Simulation summary

With PET-OMat-S (machine-learned potential), we obtain for MoNi$_2$Ru (space group I4/mmm, no. 139) a formation energy from the elements of -0.01 eV atom⁻¹.